First-principles data

NbLiO3 [#161] (LiNbO3-type phase, under pure shear stress on (0001) along [1-100]) was studied in DFT-r2SCAN, where its shear-induced dilatation at 15% shear strain equals 3.6 %, its shear-induced dilatation at 15.8% shear strain equals 4.0 %, its shear-induced dilatation at 16.6% shear strain equals 4.7 % and its shear-induced dilatation at 17.5% shear strain equals 5.3 %.

Within RPBE, a substitutional Co impurity at the Ti site in B1 TiC (remark: not checked against measurements) is found to have a principal value of the isotropic elastic dipole tensor, P (positive = expansive) of -5.5 eV.

the reaction SiCH3* → CH3* + Si* on Si-terminated hexagonal MoSi2(10-11) was studied in r²SCAN+rVV10//rev-vdW-DF2 (remark: not checked against measurements), where its ΔEr (each adsorbed species calculated separately) equals 0.03 eV.

Within r²SCAN + T-matrix and Boltzmann transport, a substitutional Nb impurity at the Mg site in rock-salt MgO (charge +3, defect conc. 1E20 cm-3, w/o free-carrier scattering) (remark: this method missed its lab check on dopants that give free carriers; the defect's scattering is probably a little low) is found to have a lattice thermal conductivity κL at 300 K including only the force-constant perturbation of the defect of 42.8 W/(m K).

Within r²SCAN ΔSCF on r²SCAN+rVV10 geometries, a C atom (in C5HF6O2; bonded to 3 F and C; one of 2 alike) of reacted hexafluoroacetylacetone (enol) (split into C5HF6O2 (on Ga) and H (on O)) on OH-terminated amorphous InGaZnO4 (6.9 OH nm⁻²) (θ = 0.86 nm⁻²) (remark: not checked against measurements; one small patch, and a learned potential made the glass; the surface is metastable, as it has a lower form; other products may be lower) is found to have an initial-state part of the C 1s shift (relative to C bonded to 3 F and C in gaseous Hhfac, 1.32, 1.34, 1.35 and 1.54 Å from its heavy neighbours) of -0.27 eV.

Within CCSD(T)//ωB97X-D3(BJ), the vapor-phase ligand metathesis of SiH2Cl2 with Al(CH3)3 giving SiHCl2CH3 and AlH(CH3)2 (remark: not checked against measurements) is found to have an activation enthalpy at 298 K relative to the separated reactants on the singlet surface of 67.3 kJ/mol.

gaseous NbMe (name: methylniobium) was studied in ωB97M-V//ωB97X-D3(BJ) (remark: a ground state's spin is unsure), where its Nb 5s contribution to the orbital occupied by the extra electron at the optimized anion geometry equals 83 %, its Nb 4d contribution to the orbital occupied by the extra electron at the optimized anion geometry equals 6 %, its proportion of the additional electron's orbital in the relaxed negative ion not described by the free atoms' occupied shells equals 9 % and its rms radius of the added electron's orbital at the anion equilibrium geometry equals 2.9 Å.

Within r²SCAN+rVV10, wurtzite ZnO, 180° domain wall, (21-30) wall plane (kinked IDB*, kink spacing 2½ cells, migrating by kink motion, +2% biaxial strain perpendicular to the polar axis) (remark: not checked against measurements) is found to have an areal energy density of the domain wall of 177.9 mJ/m², a domain-wall motion barrier per unit wall area of 64.5 mJ/m² and a domain-to-domain polarization change, ΔP of 152.5 μC/cm².

Within r²SCAN on r²SCAN+rVV10 geometries, one Cl2 molecule in organosilicate glass (SiCOH) with one methyl group to three Si (modelled as Si30C10O55H30) (at one cell's lowest site, centred 2.81 Å from the nearest atom of the undisturbed glass, closest contact Cl to H 2.78 Å) (remark: not checked against measurements; the glass is a bond-switching model) is found to have an incorporation energy relative to the isolated gas species (negative if bound) of -0.24 eV.

Within rev-vdW-DF2, molecularly adsorbed 1,3-cyclopentadiene on Mo(321) is found to have a d_min(C–Mo), adsorbate C to surface Mo of 2.22 Å and a maximum C-C bond length within the adsorbate of 1.53 Å.

Within ωB97M-V/SMD//B3LYP-D4, Si–F bond cleavage in SiH3-F by OH⁻ in aqueous solution (plus 3 explicit H2O, etchant conc. 1 M, proceeding associatively) (remark: this method missed its lab check; no saddle was found, so a constrained structure stands in for it; in ωB97M-V/SMD it lies below a neighboring minimum, so is no barrier from that side) is found to have a G_rel of the Si–O bond-forming, H-transfer transition state TS1 (25 °C, zero at separated reactants) of 29.5 kJ/mol.

An O atom (neighbours Ga at 1.89 Å (which has 5 O), Zn at 1.94 Å (4 O), Zn at 2.07 Å (5 O), In at 2.21 Å (5 O); 3.53 Å from the defect) at interstitial H (charge -1; as H on metal; nearest metals In at 1.9 Å, In at 1.9 Å, In at 2.8 Å, Zn at 3.0 Å and Zn at 3.2 Å) in amorphous In-Ga-Zn oxide (In:Ga:Zn = 5:1:6) was studied in r²SCAN ΔSCF (remark: not checked against measurements; a learned potential made the glass; usually not the lowest form at this charge; without the cell's charged background, about 0.2 eV higher per unit of positive charge), where its O 1s chemical shift in binding energy, referenced to the average of all O sites in the defect-free film equals 0.16 eV.

the gas-phase reaction ZrEt(NMe2)3 → ZrEt(NMe2)2 + NMe2 was studied in a collision-limit estimate on ωB97M-V//PBE0-D3(BJ) (remark: not checked against measurements), where its log10 of the upper-bound first-order rate constant (s⁻¹) in the high-pressure limit at 200 °C equals -22.1, its log10 of the upper-bound first-order rate constant (s⁻¹) in the high-pressure limit at 300 °C equals -14.8 and its log10 of the upper-bound first-order rate constant (s⁻¹) in the high-pressure limit at 400 °C equals -9.7.

A substitutional Mg impurity at the Si site complexed with H in an interstitial position in β-Si3N4 [#176] (charge -1, C1 symmetry, local vibrational mode: the highest of 3 found about its light atoms, mainly a stretch of N-H) was studied in DFT-r2SCAN (remark: further local modes may be missing; rough, as the stretch pulls hard on its neighbours), where its H→D isotope shift of the defect's harmonic vibrational frequency equals -793.1 cm⁻¹, its harmonic isotopic frequency ratio ω_H/ωD (D substituted for the H atom of the defect) equals 1.369 and its ν_harm(¹⁵N) − ν_harm(¹⁴N) for substitution of one N at a distance of 1.04 Å from the defect H equals -6.1 cm⁻¹.

A substitutional Zr impurity at the Hf site in ferroelectric orthorhombic HfO2 (most stable configuration of each charge state) was studied in DD-r²SCAN (remark: the supercell may bias an open shell's anisotropy; not checked against measurements), where its slope of defect formation energy vs. (001) biaxial tensile strain, charge state -1, Fermi level at VBM equals -75 meV/% and its strain derivative of the defect formation energy under uniaxial tension along [100], charge state -1, Fermi level at the VBM equals 8 meV/%.

the gas-phase reaction Ni(MeCp)(allyl) → Ni(allyl) + MeCp was studied in PBE0-D3(BJ) (remark: not checked against measurements), where its bond dissociation enthalpy (BDE) at 298 K equals 356.6 kJ/mol and its ΔS of reaction at T = 298 K and p = 1 bar equals 203 J/(mol K).

Within transition-state theory on rev-vdW-DF2//r²SCAN+rVV10, bis(ethylbenzene)molybdenum adsorbed on AlN(0001) with 3/4 ML NH2 and 1/4 ML NH3 on the top-layer Al atoms (1.00 nm² slab cell, gas phase at 10 Pa) (remark: not checked against measurements; a structure isn't fully relaxed; the polar slab has an unscreened field) is found to have a log₁₀ of the equilibrium fractional surface coverage of the undissociated molecule at 250 °C, reactions excluded of -7.1.

An O atom (bonded to 2 In and 1 Ga at 1.87 to 2.17 Å) in non-crystalline In–Ga–Zn oxide with [In]:[Ga]:[Zn] = 3:1:2 (quenched structure 4, no defects) was studied in DFT-r2SCAN (remark: such values missed their lab check; a learned potential made the glass), where its ¹⁷O quadrupolar coupling constant C_Q equals 5.52 MHz and its electric-field-gradient (EFG) asymmetry η equals 0.39.

Within DFT-HSE06, Na on Ga's site in wurtzite GaN [P63mc] (charge 0, spin 1, about Cs symmetry, nucleus: Ga with 4 N at 1.87 to 1.98 Å, 3.96 Å from the atom with the most spin) is found to have a ⁶⁹Ga quadrupolar coupling constant CQ of -18.7 MHz, an EFG asymmetry (Vxx − Vyy)/Vzz of 0.51, an integrated spin magnetization in the atom's Voronoi volume of -0.002 electrons, a Ns↑ − Ns↓ in the atom's PAW sphere of -0.001 electrons, a PAW-sphere p spin population of the atom of -0.002 electrons and a d contribution to the site's PAW-sphere spin magnetisation of 0.001 electrons.

Within DFT-r2SCAN, Si-terminated B20 CoSi(110) with a flat, clean surface (cut with its top layer 0.58 Å above the next (Co/Si) layer, primitive surface cell) is found to have a surface interlayer relaxation Δd12/d0 (negative for contraction) of -1.7 %.

Within HSE06-D3(BJ)//r²SCAN+rVV10 with a CCSD(T) cluster correction, the reaction Si2H6(g) → Si2H5* + H* (dissociative adsorption; Si2H5 goes to the Ge atom and H to the Si atom) at two bonded surface atoms (bare Si and bare Ge) on otherwise H-saturated Si(110) (surface supercell of 1.25 nm²) (remark: not checked against measurements) is found to have an adsorption energy before reaction (negative if bound) of -0.47 eV and a reaction energy with the separated reactants as the zero of energy, to the product of -2.24 eV.

Within r²SCAN+rVV10, the reaction MoO2Cl2 → MoO2Cl* + Cl* at a full inhibitor layer of acetylacetone (enol) (bound by Hacac → C5H7O2* + ½ H2; 3.4 per nm²) on bare TiN(100) surface (supercell area of 1.78 nm²) (remark: not checked against measurements) is found to have an apparent barrier (transition state vs. separated reactants) of 0.13 eV, a ΔE‡ shift of the TS level by the inhibitor (inhibited − uninhibited, best site on each) of 4.08 eV and an energy of the adsorbed products relative to the separated reactants of -1.07 eV.

Within DFT-r2SCAN, an O atom (bonded to 3 In; 3.40 Å from the defect) at an O vacancy holding two H (charge +2; as one H on metal and a hydroxyl; the missing O was bonded to 4 In; nearest metals In at 2.1 Å, In at 2.3 Å, In at 2.6 Å, In at 2.6 Å and In at 3.3 Å) in non-crystalline In–Ga–Zn oxide with [In]:[Ga]:[Zn] = 4:2:3 (remark: such values missed their lab check; a learned potential made the glass) is found to have a ¹⁷O quadrupolar coupling constant C_Q of 4.42 MHz and an electric-field-gradient (EFG) asymmetry η of 0.26.

Within RPBE + harmonic transition-state theory on rescaled r²SCAN geometries and vibrations, migration of the H interstitial in TiSi [#62] (tunneling neglected, along the fastest direction [010], p(H2) = 1 bar, assuming a dilute solution and no compound formation) (remark: not checked against measurements) is found to have a base-10 logarithm of the permeability in atoms per meter per second at 100 °C of 5.5, a base-10 logarithm of the permeability in atoms per meter per second at 400 °C of 11.6 and a base-10 logarithm of the permeability in atoms per meter per second at 800 °C of 14.4.

Within optB88-vdW//rev-vdW-DF2, SiH2CH3 adsorbed on Si-terminated Mo5Si3(110) (remark: the same calculation in rev-vdW-DF2 missed its lab check) is found to have an energy of formation from CH4(g), SiH4(g) and H2(g) of -1.11 eV.

The reaction Cl* + B2H6 → H* + B2H5Cl on Cl-passivated Si(100)-2×1 with each dimer atom bonded to one Cl (supercell area of 1.18 nm²) was studied in rev-vdW-DF2//r²SCAN+rVV10 (remark: r2SCAN+rVV10 missed its lab check on barriers), where its Ea from the adsorbed state equals 1.77 eV and its apparent barrier (transition state vs. separated reactants) equals 1.60 eV.

Within ωB97X-D3(BJ), gaseous HCNH⁻ (singlet, anion of: iminomethyl radical) is found to have a harm. freq. (mode 1/6, ascending) of 1186 cm⁻¹, a harm. freq. (mode 2/6, ascending) of 1198 cm⁻¹, a harm. freq. (mode 3/6, ascending) of 1408 cm⁻¹, a harm. freq. (mode 4/6, ascending) of 1511 cm⁻¹, a harm. freq. (mode 5/6, ascending) of 2580 cm⁻¹ and a harm. freq. (mode 6/6, ascending) of 3306 cm⁻¹.

fragmentation of a free CH molecule into C⁺ + H⁻ by inelastic electron scattering was studied in B2GP-PLYP-D3(BJ)//ωB97X-D3(BJ) (remark: not checked against measurements), where its Eth (thermochemical, 0 K) equals 14.17 eV.

Within ωB97M-V//ωB97X-D3(BJ), the reaction Y(OH)2(g) → Y(OH)(g) + OH(g) (remark: not checked against measurements) is found to have a BDE at 0 K of 4.85 eV.

the gas-phase dissociative ionization e⁻ + GaMe2(hfac) → GaMe2 + hfac⁺ (rearranged) + 2 e⁻ (hfac: hexafluoroacetylacetonato) was studied in B2GP-PLYP-D3(BJ)//ωB97X-D3(BJ) (remark: not checked against measurements), where its Eth (thermochemical, 0 K) equals 15.11 eV.

Within r²SCAN+rVV10, Ca-doped rocksalt AlN with 18.8% cation substitution and charge-compensating vacancies on 6.25% of the nitrogen sites (fully relaxed, single Al39Ca9N45 SQS) is found to have a crystal volume per cation-sublattice site of 19.44 Å3.

A metal with a share of the trapped electrons at interstitial H (charge -1; with two electrons trapped on metals) in non-crystalline In–Ga–Zn oxide with [In]:[Ga]:[Zn] = 1:3:2 was studied in HSE06 ΔSCF on r²SCAN geometries (remark: not checked against measurements; a learned potential made the glass; without the cell's charged background, about 0.2 eV higher per unit of positive charge; some sites may ionize in a larger cell; some sites include a lasting rearrangement of the glass; most sites are probably less stable than at charge +1), where its In 3d XPS binding-energy shift from the element's average in the defect-free film (mean over 14 In-occupied sites) equals -0.62 eV, its min. ΔBE(In 3d) (14 In sites, vs. mean In BE of the defect-free film) equals -1.05 eV, its highest In 3d core-level shift among 14 In sites, relative to the mean In 3d binding energy of the defect-free film equals -0.28 eV, its site-averaged In 3d CLS in 3-fold oxygen coordination (5 sites, site BE minus mean In BE in the defect-free film) equals -0.73 eV and its site-averaged In 3d CLS in 4-fold oxygen coordination (6 sites, site BE minus mean In BE in the defect-free film) equals -0.48 eV.